First-principles data

| Crystal | Symmetry | System | Theory | Remark | Result |
|---|---|---|---|---|---|
| Si-substituted Hf0.25Zr0.75O2 (monoclinic, P21/c) with a Si cation fraction of 3.12% | - | 0 GPa, Zr24Hf7SiO64 quasirandom supercell, single configuration | r²SCAN | not checked against measurements | mean optical dielectric constant 4.72 |
| one Ag adatom on strained Ti(0001) (εxx = εyy = +3%) | - | - | GGA-PBEsol | - | shortest adatom–Ti bond length at the saddle point of the hop with the lowest activation energy 2.68 Å; transition-state height above the clean surface's topmost atom, for the lowest-barrier hop 2.03 Å; magnitude of the Hirshfeld atomic spin population N↑ − N↓ of the adatom at the easiest hop's saddle point 0.02 Bohr magnetons |
| amorphous oxide with a metal composition of In:Ga:Zn = 1:3:2 | - | Zn atom (bonded to 4 O and 1 H; to 4 O without the defect; 1.72 Å from the defect) at interstitial H (charge -1; as H on metal; nearest metals Zn at 1.7 Å, Zn at 1.7 Å, Ga at 2.6 Å, Ga at 3.0 Å and Zn at 3.6 Å) | r²SCAN | not checked against measurements; a learned potential made the glass; usually not the lowest form at this charge; without the cell's charged background, about 0.2 eV higher per unit of positive charge; with the core hole its sign may differ | initial-state chemical shift of the Zn 1s binding energy from its mean in the defect-free film -0.06 eV; initial-state Zn 1s core-level binding energy shift relative to the same atom in the defect-free structure -0.31 eV |
| hydrogen interstitial in low-density a-InGaZnO4 with a density of 5.24 g cm⁻³ | - | EF at CBM, ½H2 as reference state, 168-atom structure no. 2 | HSE06 (relaxed in HSE06) | a learned potential made the glass; the activation energy is too high, to judge by measurements | sum of the lowest formation energy and the long-range migration barrier, charge +1 0.38 eV |
| non-crystalline GeO2 | - | one NH3 molecule, at one cell's bottleneck, in a ring of 7 Ge and 7 O atoms, centred 1.79 Å from the nearest atom of the undisturbed glass, closest contact H to O 1.69 Å | PBE0-D3(BJ) on r²SCAN+rVV10 geometries | not checked against measurements; a learned potential made the glass; a lower path may be missing | energy barrier for permeation from the gas phase to the highest saddle point on the most favourable path through the glass 0.30 eV; bottleneck energy of the easiest diffusion path through the glass, relative to the most stable site 1.40 eV |
| trigonal ditantalum nitride | P-3m1 | freestanding 0.71 nm (10-10) film, atomic layers: 8, termination: Ta on both faces, as-cut spacing to next Ta layer: 0.89 Å, temperature: 300 K, transport direction: [1-210] | PBEsol + non-self-consistent spin-orbit coupling on rescaled r²SCAN geometries | not checked against measurements; functionals differ widely on its moments | ballistic Landauer conductance per width 6.58 G₀/nm; specific ballistic conductance Gb/A 0.721 ×10¹⁵ S/m²; area-normalized ballistic conductance relative to bulk 1.10; σ/σ_bulk (same constant τ) 0.580 |
| β-Si3N4(0001) with mixed NH2 (6.0 per nm²) and NH (6.0 per nm²) termination | - | reaction N-H* + V(NMe2)4 → N-V(NMe2)3* + HNMe2 (first ligand exchange), 1.50 nm² supercell | ωB97M-V//r²SCAN+rVV10 | not checked against measurements | ΔE_ads before reaction (negative if bound) -0.70 eV; energy change on going from the separated reactants to the separated products -0.20 eV; energy change from the separated reactants to the separated products, at the energetically preferred site found -0.33 eV; energy change from separated reactants to products still adsorbed on the surface 0.51 eV |
| amorphous indium zinc oxide with an atomic In:Zn ratio of 5:1 | - | O atom (neighbours In at 2.13 Å (which has 5 O), In at 2.21 Å (5 O), In at 2.22 Å (6 O), In at 2.23 Å (6 O)), melt-quench model no. 7, without defects, 1 eV smearing, energy calibration from the experimental ZnO peak position | LAK with a full core hole on r²SCAN geometries | such values missed their lab check; a learned potential made the glass | oxygen K-edge XAS onset (0.25 Mb cross-section threshold) 531.50 eV; O K-edge absorption centroid position in the 528–548 eV window 538.35 eV; oxygen K-edge absorption peak energy (1st of 3 peaks) 533.2 eV; energy of the 2nd of 3 maxima in the oxygen K-edge X-ray absorption spectrum 539.1 eV; energy of the 3rd of 3 peaks in the O K-edge XAS spectrum 543.9 eV |
| bare rutile SnO2(110) | - | ordered monolayer of the phosphonic acid C2H7O3P (R-PO(OH)2 → RPO3H* + H*, R = ethyl, H* on a surface anion), 3.11 molecules/nm², 2 per cell | rev-vdW-DF2 | this kind of calculation missed its lab check; sensitive to the slab's thickness; a proton has passed between the heads, so the equation gives their average form | film thickness from the topmost atom of the uncoated substrate to the topmost atom of the monolayer, ignoring hydrogen 3.1 Å |
| monoclinic zirconium dioxide | P21/c | substitutional Al on the Zr site complexed with substitutional Si on the Zr site (Al(Zr)–Si(Zr)), charge 0, spin 1/2, about C1 symmetry, nucleus: Zr with 7 O at 2.04 to 2.36 Å, 2.16 Å from the atom with the most spin | HSE | a lower, rearranged state exists | quadrupolar coupling constant of ⁹¹Zr 30.2 MHz; ηQ 0.79; spin-up minus spin-down electron count in the atom's Voronoi cell -0.005 electrons; s-orbital spin population in the atom's PAW sphere -0.002 electrons; atomic d spin population ρd (PAW sphere) -0.004 electrons |
| amorphous indium gallium oxide with an atomic In:Ga ratio of 1:1 | - | Ga atom (bonded to 4 O; 3.88 Å from the defect) at interstitial H (charge -1; as a hydroxyl; nearest metals Ga at 2.3 Å, Ga at 2.5 Å, In at 2.6 Å, Ga at 2.6 Å and In at 2.9 Å) | LAK on r²SCAN geometries | such values missed their lab check; a learned potential made the glass; metals trap two of the electrons, and in HSE06 such forms are almost never as stable as charge +1; includes a lasting rearrangement of the glass; the sign means little, as η is near 1 | ⁷¹Ga QCC (C_Q) -12.9 MHz |
| monoclinic hafnia | P21/c | substitutional Ta on the Hf site complexed with substitutional Y on the Hf site (Ta(Hf)–Y(Hf)), charge +1, spin 1/2, about C1 symmetry, nucleus: Hf with 7 O at 2.06 to 2.18 Å, 2.15 Å from the atom with the most spin | HSE | the isotropic part lacks core polarization | principal component of A(¹⁷⁷Hf) with the smallest absolute value -16.4 MHz; intermediate-magnitude principal value of the ¹⁷⁷Hf hyperfine tensor -17.9 MHz; hafnium-177 hyperfine interaction tensor eigenvalue farthest from zero -19.3 MHz |